First-principles data

MACE-MPA-0 (machine-learned potential) predicts that MgPdNiIn (F-43m) has a heat of formation of -0.42 eV atom⁻¹.